Calculated properties

the gas-phase reaction Mo(MeCp)(CO)(NO) + Si(NH2)(OSiH3)3 → MoH(NHSi(OSiH3)3)(MeCp)(CO)(NO) (second reactant: a molecular model of an amino group on oxide; surface modeled: silicon oxynitride) was studied in transition-state theory with Eckart tunneling on PW6B95-D3(BJ)//ωB97X-D3(BJ) (remark: not checked against measurements; overstated, as the saddle lies below the reactants; the pair may be trapped as a complex), where its log10 of the rate constant in cm³ molecule⁻¹ s⁻¹ (100 °C, high-pressure limit) equals -15.2, its log10 of the rate constant in cm³ molecule⁻¹ s⁻¹ (200 °C, high-pressure limit) equals -15.8, its log10 of the rate constant in cm³ molecule⁻¹ s⁻¹ (300 °C, high-pressure limit) equals -16.1 and its log10 of the rate constant in cm³ molecule⁻¹ s⁻¹ (400 °C, high-pressure limit) equals -16.3.
the gas-phase oxidative addition of GeH4 to Pt(CH3)2(CO)2 to form PtH(GeH3)(CH3)2(CO)2 was studied in transition-state theory with Eckart tunneling on PW6B95-D3(BJ)//ωB97X-D3(BJ) (remark: the same calculation in ωB97M-V missed its lab check on rates; may be far slower at low pressure), where its log10 of the rate constant in cm³ molecule⁻¹ s⁻¹ (100 °C, high-pressure limit) equals -26.8, its log10 of the rate constant in cm³ molecule⁻¹ s⁻¹ (200 °C, high-pressure limit) equals -24.0, its log10 of the rate constant in cm³ molecule⁻¹ s⁻¹ (300 °C, high-pressure limit) equals -22.2 and its log10 of the rate constant in cm³ molecule⁻¹ s⁻¹ (400 °C, high-pressure limit) equals -20.9.
Within transition-state theory with Eckart tunneling on PW6B95-D3(BJ)//ωB97X-D3(BJ), the oxidative addition [Rh(Me-amd)(CO)] + CH4 → [RhH(Me-amd)(CH3)(CO)] in the gas phase (Me-amd: N,N'-dimethylacetamidinate) (remark: the same calculation in ωB97M-V missed its lab check on rates; overstated, as the saddle lies below the reactants; may be far slower at low pressure) is found to have a log10 of the rate constant in cm³ molecule⁻¹ s⁻¹ (100 °C, high-pressure limit) of -13.4, a log10 of the rate constant in cm³ molecule⁻¹ s⁻¹ (200 °C, high-pressure limit) of -13.4, a log10 of the rate constant in cm³ molecule⁻¹ s⁻¹ (300 °C, high-pressure limit) of -13.3 and a log10 of the rate constant in cm³ molecule⁻¹ s⁻¹ (400 °C, high-pressure limit) of -13.2.
Within transition-state theory with Eckart tunneling on CCSD(T)//ωB97X-D3(BJ), the metathesis reaction Al(CH3)2Cl + BCl3 → Al(CH3)Cl2 + BCl2CH3 in the gas phase (remark: not checked against measurements) is found to have a log10 of the rate constant in cm³ molecule⁻¹ s⁻¹ (100 °C, high-pressure limit) of -17.8, a log10 of the rate constant in cm³ molecule⁻¹ s⁻¹ (200 °C, high-pressure limit) of -17.2, a log10 of the rate constant in cm³ molecule⁻¹ s⁻¹ (300 °C, high-pressure limit) of -16.7 and a log10 of the rate constant in cm³ molecule⁻¹ s⁻¹ (400 °C, high-pressure limit) of -16.4.
the gas-phase reaction Pt(NH2)3F3 + NH3 → Pt(NH2)4F2 + HF was studied in transition-state theory with Eckart tunneling on PBE0-D3(BJ)//ωB97X-D3(BJ) (remark: the same calculation in ωB97M-V missed its lab check on rates; spin-contaminated; part of the path wasn't followed, so the barrier may be higher), where its log10 of the rate constant in cm³ molecule⁻¹ s⁻¹ (100 °C, high-pressure limit) equals -23.6, its log10 of the rate constant in cm³ molecule⁻¹ s⁻¹ (200 °C, high-pressure limit) equals -21.8, its log10 of the rate constant in cm³ molecule⁻¹ s⁻¹ (300 °C, high-pressure limit) equals -20.5 and its log10 of the rate constant in cm³ molecule⁻¹ s⁻¹ (400 °C, high-pressure limit) equals -19.7.
Within transition-state theory with Eckart tunneling on PW6B95-D3(BJ)//ωB97X-D3(BJ) (ωB97X-V for some structures), the gas-phase protolysis Ru(Me-amd)2(CO)2 + HN(CH3)2 → Ru(N(CH3)2)(Me-amd)(CO)2 + HMe-amd (HMe-amd: N,N'-dimethylacetamidine, Me-amd: N,N'-dimethylacetamidinate) (remark: the same calculation in ωB97M-V missed its lab check on rates; in ωB97M-V at 300 °C it's limited by the products' separation, so only an upper bound; overstated, as the saddle lies below the reactants) is found to have a log10 of the rate constant in cm³ molecule⁻¹ s⁻¹ (100 °C, high-pressure limit) of -23.7, a log10 of the rate constant in cm³ molecule⁻¹ s⁻¹ (200 °C, high-pressure limit) of -20.3, a log10 of the rate constant in cm³ molecule⁻¹ s⁻¹ (300 °C, high-pressure limit) of -18.0 and a log10 of the rate constant in cm³ molecule⁻¹ s⁻¹ (400 °C, high-pressure limit) of -16.4.
Within transition-state theory with Eckart tunneling on r2SCAN-D4//ωB97X-D3(BJ), the gas-phase reaction WOF4 + H2O2 → WO(OOH)F3 + HF (remark: the same calculation in ωB97M-V missed its lab check on rates) is found to have a log10 of the rate constant in cm³ molecule⁻¹ s⁻¹ (100 °C, high-pressure limit) of -16.8, a log10 of the rate constant in cm³ molecule⁻¹ s⁻¹ (200 °C, high-pressure limit) of -16.2, a log10 of the rate constant in cm³ molecule⁻¹ s⁻¹ (300 °C, high-pressure limit) of -15.7 and a log10 of the rate constant in cm³ molecule⁻¹ s⁻¹ (400 °C, high-pressure limit) of -15.4.
the gas-phase metathesis of RhCl3 with SiH3N(CH3)2 to form Rh(N(CH3)2)Cl2 and SiH3Cl was studied in transition-state theory with Eckart tunneling on PBE0-D3(BJ)//ωB97X-D3(BJ) (remark: not checked against measurements; in ωB97M-V at 300 °C it's limited by collisions, so only an upper bound; a ground state's spin is unsure; part of the path wasn't followed, so the barrier may be higher; needs a change of spin, so may be far slower; overstated, as the saddle lies below the reactants), where its log10 of the rate constant in cm³ molecule⁻¹ s⁻¹ (100 °C, singlet path, high-pressure limit) equals -9.5, its log10 of the rate constant in cm³ molecule⁻¹ s⁻¹ (200 °C, singlet path, high-pressure limit) equals -9.5, its log10 of the rate constant in cm³ molecule⁻¹ s⁻¹ (300 °C, singlet path, high-pressure limit) equals -9.4 and its log10 of the rate constant in cm³ molecule⁻¹ s⁻¹ (400 °C, singlet path, high-pressure limit) equals -9.4.
Within transition-state theory with Eckart tunneling on ωB97M-V//ωB97X-D3(BJ) (ωB97X-V for some structures), WOF4 + SiHCl3 → WO(SiCl3)F3 + HF (silylation, gas phase) (remark: not checked against measurements) is found to have a log10 of the rate constant in cm³ molecule⁻¹ s⁻¹ (100 °C, high-pressure limit) of -43.8, a log10 of the rate constant in cm³ molecule⁻¹ s⁻¹ (200 °C, high-pressure limit) of -37.7, a log10 of the rate constant in cm³ molecule⁻¹ s⁻¹ (300 °C, high-pressure limit) of -33.7 and a log10 of the rate constant in cm³ molecule⁻¹ s⁻¹ (400 °C, high-pressure limit) of -30.8.
the metathesis reaction WHCl5 + BH3 → WH2Cl4 + BH2Cl in the gas phase was studied in transition-state theory with Eckart tunneling on CCSD(T)//ωB97X-D3(BJ) (ωB97X-V for some structures) (remark: not checked against measurements; in ωB97M-V at 300 °C it's limited by collisions, so only an upper bound; overstated, as the saddle lies below the reactants; another path may be far faster; its basis overbinds saddles with such heavy atoms, so the barrier is probably too low), where its log10 of the rate constant in cm³ molecule⁻¹ s⁻¹ (100 °C, high-pressure limit) equals -9.2, its log10 of the rate constant in cm³ molecule⁻¹ s⁻¹ (200 °C, high-pressure limit) equals -9.2, its log10 of the rate constant in cm³ molecule⁻¹ s⁻¹ (300 °C, high-pressure limit) equals -9.2 and its log10 of the rate constant in cm³ molecule⁻¹ s⁻¹ (400 °C, high-pressure limit) equals -9.4.
Within transition-state theory with Eckart tunneling on CCSD(T)//ωB97X-D3(BJ), the gas-phase reaction Ta(OH)3Br2 + H2O → Ta(OH)4Br + HBr (remark: the same calculation in ωB97M-V missed its lab check on rates; overstated, as the saddle lies below the reactants; its basis overbinds saddles with such heavy atoms, so the barrier is probably too low) is found to have a log10 of the rate constant in cm³ molecule⁻¹ s⁻¹ (100 °C, high-pressure limit) of -13.3, a log10 of the rate constant in cm³ molecule⁻¹ s⁻¹ (200 °C, high-pressure limit) of -13.5, a log10 of the rate constant in cm³ molecule⁻¹ s⁻¹ (300 °C, high-pressure limit) of -13.6 and a log10 of the rate constant in cm³ molecule⁻¹ s⁻¹ (400 °C, high-pressure limit) of -13.6.
the gas-phase protolysis SiCl(CH3)3 + PH3 → CH3Si(CH3)2PH2 + HCl was studied in transition-state theory with Eckart tunneling on ωB97M-V//ωB97X-D3(BJ) (remark: this method missed its lab check on rates), where its log10 of the rate constant in cm³ molecule⁻¹ s⁻¹ (100 °C, high-pressure limit) equals -35.9, its log10 of the rate constant in cm³ molecule⁻¹ s⁻¹ (200 °C, high-pressure limit) equals -31.1, its log10 of the rate constant in cm³ molecule⁻¹ s⁻¹ (300 °C, high-pressure limit) equals -27.9 and its log10 of the rate constant in cm³ molecule⁻¹ s⁻¹ (400 °C, high-pressure limit) equals -25.6.
Within transition-state theory with Eckart tunneling on r2SCAN-D4//ωB97X-D3(BJ), gas-phase protolytic ligand exchange between HfCl4 and HN(CH3)2 forming Hf(N(CH3)2)Cl3 and HCl (remark: the same calculation in ωB97M-V missed its lab check on rates) is found to have a log10 of the rate constant in cm³ molecule⁻¹ s⁻¹ (100 °C, high-pressure limit) of -21.4, a log10 of the rate constant in cm³ molecule⁻¹ s⁻¹ (200 °C, high-pressure limit) of -19.7, a log10 of the rate constant in cm³ molecule⁻¹ s⁻¹ (300 °C, high-pressure limit) of -18.6 and a log10 of the rate constant in cm³ molecule⁻¹ s⁻¹ (400 °C, high-pressure limit) of -17.8.
the metathesis reaction In(CH3)3 + GeH4 → InH(CH3)2 + GeH3CH3 in the gas phase was studied in transition-state theory with Eckart tunneling on PBE0-D3(BJ)//ωB97X-D3(BJ) (remark: not checked against measurements), where its log10 of the rate constant in cm³ molecule⁻¹ s⁻¹ (100 °C, high-pressure limit) equals -33.0, its log10 of the rate constant in cm³ molecule⁻¹ s⁻¹ (200 °C, high-pressure limit) equals -28.9, its log10 of the rate constant in cm³ molecule⁻¹ s⁻¹ (300 °C, high-pressure limit) equals -26.3 and its log10 of the rate constant in cm³ molecule⁻¹ s⁻¹ (400 °C, high-pressure limit) equals -24.3.
Within transition-state theory with Eckart tunneling on PBE0-D3(BJ)//ωB97X-D3(BJ), the gas-phase reaction MoCl5 + PH3 → Mo(PH2)Cl4 + HCl (remark: the same calculation in ωB97M-V missed its lab check on rates) is found to have a log10 of the rate constant in cm³ molecule⁻¹ s⁻¹ (100 °C, high-pressure limit) of -19.7, a log10 of the rate constant in cm³ molecule⁻¹ s⁻¹ (200 °C, high-pressure limit) of -18.5, a log10 of the rate constant in cm³ molecule⁻¹ s⁻¹ (300 °C, high-pressure limit) of -17.7 and a log10 of the rate constant in cm³ molecule⁻¹ s⁻¹ (400 °C, high-pressure limit) of -17.0.
the gas-phase protolysis VCl4 + HI → VCl3I + HCl was studied in transition-state theory with Eckart tunneling on CCSD(T)//ωB97X-D3(BJ) (remark: the same calculation in ωB97M-V missed its lab check on rates; its basis overbinds saddles with such heavy atoms, so the barrier is probably too low), where its log10 of the rate constant in cm³ molecule⁻¹ s⁻¹ (100 °C, high-pressure limit) equals -22.6, its log10 of the rate constant in cm³ molecule⁻¹ s⁻¹ (200 °C, high-pressure limit) equals -20.5, its log10 of the rate constant in cm³ molecule⁻¹ s⁻¹ (300 °C, high-pressure limit) equals -19.1 and its log10 of the rate constant in cm³ molecule⁻¹ s⁻¹ (400 °C, high-pressure limit) equals -18.1.